At the TASK level, trigonal Sr3S2Se (P-3m1) shows a conduction-band effective mass of 0.42 m_e.